Calculated properties

According to r²SCAN+rVV10, a slab model of the orthorhombic Pca21 ZrO2 (010) surface (free-standing, 6 cation layers) (polarization along c, HF adsorbed on both sides, 2 per side per 27 Å² surface cell) (remark: not checked against measurements) has a surface stress σ_s parallel to the 5.08 Å side of the cell (+ tensile, − compressive) of 0.99 N/m, a surface stress σ_s perpendicular to the 5.08 Å cell vector (negative if compressive) of 1.88 N/m and a shear surface stress along the 5.08 Å cell edge (absolute value) of 0.08 N/m.